First-principles data

| Compound | Symmetry | Method | Enthalpy of formation [eV atom⁻¹] |
|---|---|---|---|
| tetragonal ZnBeO$_{2}$ | I$\bar{4}$2d, no. 122 | r²SCANh | -2.29 |